At the GGA-PBEsol level, MgLi2Br2Cl2 (No. 65) shows an incompressibility of 25 GPa. According to AM05, Al2ZnCa (No. 166) has a density of states within about 0.2 eV of the Fermi energy of 0.437 states/eV per atom and an average electron speed at the Fermi level of 6.445 10⁵ m/s. At the HSE level, GaAlRh2Y (No. 42) shows a computed VBM–CBM gap of 0.00 eV. According to r²SCAN+rVV10, SnMgO3 (No. 62) has a formation enthalpy of -2.32 eV per atom.